Calculated properties

wurtzite beryllium oxide, O vacancy defect (Vac_O), total spin moment of 1 μB in the -1 charge state and 0 μB in the -2 charge state
functional: r²SCAN
remark: one charge is never the lowest (negative U); this method missed its lab check
(−2/−1) charge transition level above the VBM: 7.58 eV
(−2/−1) charge transition level below the CBM: 0.98 eV

a-In–Ga–Zn–O with cation ratio In:Ga:Zn = 3:1:1, Zn atom (neighbours O at 1.93, 1.96 and 2.03 Å; H at 1.75 Å; nearest metal Ga at 2.89 Å; 1.75 Å from the defect) at an O vacancy with one H 2.2 Å away (charge 0; as H on metal; the missing O was bonded to 2 In and 1 Ga; the metals nearest to the vacant site are In at 1.7 Å, Ga at 1.9 Å, In at 2.9 Å, Zn at 3.2 Å and In at 3.4 Å)
functional: r²SCAN
remark: not checked against measurements; a learned potential made the glass; it may ionize in a larger cell; the isotropic part lacks core polarization; this form is never the stable one in HSE06
isotropic part of the ⁶⁷Zn hyperfine interaction: 52.4 MHz
⁶⁷Zn hyperfine principal value (smallest in magnitude): 47.4 MHz
⁶⁷Zn hyperfine tensor eigenvalue of second-largest magnitude: 48.2 MHz
principal ⁶⁷Zn HFCC (largest in magnitude): 61.6 MHz

near-interfacial O vacancy in the am-Al2O3/ZnO(11-20) heterostructure, d_int = 0.5 Å in ZnO (interface #1), 1NN shell: 1 Al, 3 Zn
functional: HISS
remark: one site in one model; shallow levels aren't counted
stable charge state at the VBM of ZnO: 2 e
lowest-energy charge state with the Fermi level at the ZnO CBM: 0.00 e

MgZn3Se4 (P-43m, no. 215), K incorporated on the Mg sublattice (K_Mg), chemically ordered alloy
functional: r2SCAN with HSE06 band edges + a polaron self-interaction correction
remark: this method missed its lab check on levels
E_ZPL (electron capture, initial charge 0): 1.72 eV
reorganisation energy λ for electron capture by a centre of charge 0: 0.31 eV
average vibrational quantum for electron capture by a centre of charge 0: 21 meV
lower limit on the Huang–Rhys factor for electron capture by a center of charge 0: 15.1
classical ΔE_b for nonradiative electron capture at charge 0: 1.57 eV
spectral width of the emission at T = 300 K (e⁻ capture, initial q = 0): 0.31 eV

monoclinic hafnium oxide, pair made of S incorporated on the O sublattice and an O vacancy defect (S_O–Vac_O), most stable geometry for each charge state
functional: r²SCAN
remark: its two charges lie on unlike sites or axes; not checked against measurements
(0/+1) charge transition level above the VBM: 3.70 eV
pressure coefficient of ε(+1/0) − E_V: 0 meV/GPa
pressure coefficient of E_C − ε(+1/0): 6 meV/GPa

amorphous form of Ga2O3, Ga atom (bonded to 4 O; 2.73 Å from the defect) at interstitial H (charge -1; as a hydroxyl; nearest metals Ga at 2.4 Å, Ga at 2.5 Å, Ga at 2.7 Å, Ga at 2.7 Å and Ga at 2.8 Å)
functional: HSE06 on r2SCAN geometries
remark: such values missed their lab check; a learned potential made the glass; metals trap two of the electrons
⁷¹Ga C_Q: 25.2 MHz

a single Si adatom on α-quartz SiO2(0001) with 9.7 geminal silanols per nm²
functional: transition-state theory on HSE06//r2SCAN+rVV10 with r2SCAN+rVV10's prefactor
remark: the same calculation in r2SCAN+rVV10 missed its lab check on barriers; the adatom is only metastable, as it can react with the surface
site-to-site jump frequency per path along the easiest direction at 25 °C: 11000 s⁻¹
site-to-site jump frequency per path along the easiest direction at 100 °C: 830000 s⁻¹
site-to-site jump frequency per path along the easiest direction at 250 °C: 1.1e+08 s⁻¹
site-to-site jump frequency per path along the easiest direction at 400 °C: 1.7e+09 s⁻¹

platinum (Fm-3m, no. 225), interstitial Ar (Ar_i), minimum-energy Ar_Pt kick-out configuration, Ar adjacent to 13 Pt, Pt host atoms displaced from lattice sites
functional: r²SCAN
remark: run without spin, though r2SCAN would give the crystal moments
net Bader charge of argon: -0.05 e
Ar Bader volume: 14.1 Å^3

cassiterite (tin dioxide), Co incorporated on the Sn sublattice (Co_Sn), charge -1, spin 2, about D2h symmetry, nucleus: Sn with 6 O at 2.05 to 2.09 Å, 3.68 Å from the atom with the most spin, mean of 4 alike
functional: PBEsol on HSE06 geometries
net unpaired spin inside the atomic Voronoi polyhedron: 0.004 electrons

(10-14) CoCl2 with one additional CoCl2 unit, ligand transfer Cl* + HCOOH → HCOO* + HCl, which hands HCOO to the added Co atom (originally bonded to 4 Cl), 1.49 nm² slab cell
functional: HSE06-D3(BJ)//r2SCAN+rVV10
remark: not checked against measurements
adsorption energy of the reactant in the initial state, negative when bound: -1.27 eV
reaction energy ΔE = E(separated products) − E(separated reactants): 0.11 eV
ΔE_rxn (separated reactants → adsorbed products, before desorption): -0.17 eV
product desorption energy: 0.27 eV

bare bixbyite-type Y2O3(111), ligand transfer O* + BF3 → O-BF2* + F*, which hands F to a top Y atom (originally bonded to 5 O), 1.94 nm² slab cell
functional: rev-vdW-DF2//r2SCAN+rVV10
remark: not checked against measurements; the ligand ends on another atom
E(product) − E(separated reactants): -2.69 eV

rutile germanium dioxide, pair made of F incorporated on the O sublattice and an O vacancy defect (F_O–Vac_O), charge 0, spin 1/2, about C2v symmetry, nucleus: O with 3 Ge at 1.87 to 1.98 Å, 1.98 Å from the atom with the most spin, mean of 2 alike
functional: HSE06
isotropic ¹⁷O hyperfine constant A_iso: -16.7 MHz
anisotropic ¹⁷O hyperfine coupling constant b (A∥ = a + 2b): -1.89 MHz
¹⁷O quadrupole coupling constant: 8.21 MHz
quadrupolar asymmetry parameter η_Q: 0.16
net unpaired spin inside the atomic Voronoi polyhedron: 0.011 electrons
PAW-sphere s spin population of the atom: 0.002 electrons

near-interfacial V_O with a neighboring 2 O → 2 N substitution in the a-SiO2/a-InGaZnO4 stack (model 2), distance from interface 1 into the amorphous InGaZnO4: 2.3 Å
functional: HSE06
remark: one site in one model; shallow levels aren't counted; involves a charge at which two N have bonded as N2 or its anion; the defect moves or rebonds away from this site; includes a wider rearrangement of the stack; its depth differs with its charge
lowest-formation-energy charge state with the Fermi level at the valence band edge of amorphous InGaZnO4: 6 e

NiSi2(110)/Pca2_1-HfO2(001)/NiSi2(110) heterostructure under short-circuit boundary conditions, 8 cation planes thick, fluorite-type NiSi2 strained to fit the film, abrupt single-domain model, polarization counted from cubic fluorite, polarized from bottom to top, with one O moved from the film's outermost layer into the electrode at the bottom interface, one per 79 Å², neutral cell, planes counted from the interface that the polarization points away from
functional: r2SCAN+rVV10
remark: not checked against measurements
average cation charge from Bader analysis in cation layer 7: 2.64 e
average cation charge from Bader analysis in cation layer 8: 2.43 e

Se-doped In2O3 (Ia-3, 4.17% of O sites substituted, 1.9×10²¹ cm⁻³), periodically repeated neutral dopants, lattice constants fixed at the undoped r2SCAN values, no SOC
functional: TASK on r2SCAN geometries
remark: the same calculation in HSE06 missed its lab check; other states lie between the host-like edges
calculated E_g(doped) − E_g(undoped), taken between host-like band edges: 0.195 eV

rutile TiO2 (P42/mnm), Co on Ti's site, charge -1, spin 2, about D2h symmetry, nucleus: Co with 6 O at 1.97 to 2.01 Å, part of the defect and with the most spin
functional: HSE06
remark: transition-metal guests' couplings missed their lab check; the ground state is unsure; the orbital term is left out, and may be large
⁵⁹Co Fermi contact coupling constant: -167 MHz
anisotropic ⁵⁹Co hyperfine parameter b (A∥ = a + 2b): 47.9 MHz